With LAK on r2SCAN geometries, we obtain for an In atom (neighbours O at 2.12, 2.16, 2.19, 2.24, 2.25 and 2.27 Å; nearest metal Ga at 3.29 Å; 4.89 Å from the defect) at an O vacancy (charge +1; the missing O was bonded to 2 In and 2 Ga; nearest metals Ga at 1.8 Å, Ga at 2.2 Å, In at 2.5 Å, In at 2.6 Å and In at 3.6 Å) in a-InGaO (In:Ga = 3:1) (remark: a learned potential made the glass; it may ionize in a larger cell; this form is never the stable one in HSE06) a local s spin magnetization inside the PAW sphere of 0.004 electrons, a np↑ − np↓ within the atomic PAW sphere of 0.002 electrons and a local d spin magnetization in the PAW sphere of 0.001 electrons. Calculations on an O atom (neighbours Zn at 2.02 Å (which has 5 O), In at 2.13 Å (5 O), In at 2.17 Å (6 O), In at 2.18 Å (6 O); 2.68 Å from the defect) at interstitial H (charge 0; as H on metal; nearest metals In at 2.0 Å, In at 2.1 Å, Zn at 3.1 Å, In at 3.2 Å and In at 3.5 Å) in a-InZnO (In:Zn = 5:1) with DFT-r2SCAN (remark: a learned potential made the glass; the structure isn't a minimum in HSE06; this form is never the stable one in HSE06) yield a local s spin magnetization inside the PAW sphere of 0.001 electrons and a np↑ − np↓ within the atomic PAW sphere of 0.053 electrons. Calculations on a Zn atom (neighbours O at 1.90, 1.96 and 1.97 Å; nearest metal Zn at 2.73 Å; 3.1 Å from the defect) at an O vacancy holding one H (charge 0; as H on metal; the missing O was bonded to 2 In and 2 Zn; nearest metals Zn at 2.0 Å, In at 2.1 Å, In at 2.4 Å, Zn at 3.0 Å and Zn at 3.1 Å) in a-InZnO (In:Zn = 1:3) with DFT-r2SCAN (remark: a learned potential made the glass; this form is never the stable one in HSE06) yield a local s spin magnetization inside the PAW sphere of 0.005 electrons, a np↑ − np↓ within the atomic PAW sphere of 0.025 electrons and a local d spin magnetization in the PAW sphere of 0.027 electrons. With DFT-r2SCAN, we obtain for a Ga atom (neighbours O at 1.85, 1.86, 1.89 and 1.89 Å; nearest metal Ga at 2.95 Å; 2.96 Å from the defect) at interstitial H (charge 0; as H on metal; nearest metals Ga at 1.8 Å, Ga at 1.9 Å, Ga at 2.4 Å, Ga at 2.9 Å and Ga at 3.0 Å) in non-crystalline Ga₂O₃ (remark: a learned potential made the glass; the structure isn't a minimum in HSE06; this form is never the stable one in HSE06) a local s spin magnetization inside the PAW sphere of 0.002 electrons, a np↑ − np↓ within the atomic PAW sphere of 0.003 electrons and a local d spin magnetization in the PAW sphere of 0.003 electrons. With LAK on r2SCAN geometries, we obtain for an O atom (neighbours Ga at 1.94 Å (which has 5 O), Zn at 2.02 Å (4 O), Ga at 2.03 Å (4 O), In at 2.31 Å (4 O); 1.83 Å from the defect) at an O vacancy holding one H (charge 0; as H on metal; the missing O was bonded to 1 In and 2 Ga; nearest metals In at 1.5 Å, Ga at 1.8 Å, Zn at 2.3 Å, Ga at 2.8 Å and Zn at 3.7 Å) in amorphous multicomponent oxide with In, Ga and Zn cations in a mole ratio of 1:2:1 (remark: a learned potential made the glass; this form is never the stable one in HSE06) a local s spin magnetization inside the PAW sphere of 0.005 electrons and a np↑ − np↓ within the atomic PAW sphere of 0.070 electrons. Calculations on a Ga atom (neighbours O at 1.85, 1.88 and 1.89 Å; nearest metal Ga at 2.87 Å; 1.87 Å from the defect) with the most spin in its sphere at an O vacancy holding one H (charge 0; as H on metal; the missing O was bonded to 3 Ga; nearest metals Ga at 1.9 Å, Ga at 1.9 Å, Ga at 2.0 Å, Ga at 3.3 Å and Ga at 3.3 Å) in amorphous multicomponent oxide with In, Ga and Zn cations in a mole ratio of 1:3:2 with DFT-r2SCAN (remark: a learned potential made the glass; it may ionize in a larger cell; this form is never the stable one in HSE06) yield a local s spin magnetization inside the PAW sphere of 0.180 electrons, a np↑ − np↓ within the atomic PAW sphere of 0.126 electrons and a local d spin magnetization in the PAW sphere of 0.000 electrons. Calculations on a Zn atom (neighbours O at 1.93, 1.98, 2.01 and 2.33 Å; nearest metal Zn at 2.73 Å; 3.74 Å from the defect) at an O vacancy (charge +1; the missing O was bonded to 2 Ga and 1 Zn; nearest metals Ga at 1.7 Å, Zn at 2.6 Å, Zn at 3.1 Å, Ga at 3.2 Å and Zn at 3.5 Å) in amorphous multicomponent oxide with In, Ga and Zn cations in a mole ratio of 1:3:6 with LAK on r2SCAN geometries (remark: a learned potential made the glass; this form is never the stable one in HSE06) yield a local s spin magnetization inside the PAW sphere of 0.002 electrons, a np↑ − np↓ within the atomic PAW sphere of 0.000 electrons and a local d spin magnetization in the PAW sphere of 0.000 electrons. Calculations on an O atom (neighbours Ga at 1.82 Å (which has 3 O), In at 2.08 Å (5 O), In at 2.19 Å (6 O); 2.92 Å from the defect) at an O vacancy (charge +1; the missing O was bonded to 1 In, 1 Ga and 1 Zn; nearest metals Ga at 1.6 Å, Zn at 1.7 Å, In at 2.3 Å, Zn at 3.4 Å and In at 3.5 Å) in amorphous multicomponent oxide with In, Ga and Zn cations in a mole ratio of 5:1:3 with HSE06 on r2SCAN geometries (remark: a learned potential made the glass; it may ionize in a larger cell; this form is never the stable one in HSE06) yield a local s spin magnetization inside the PAW sphere of 0.007 electrons and a np↑ − np↓ within the atomic PAW sphere of 0.057 electrons.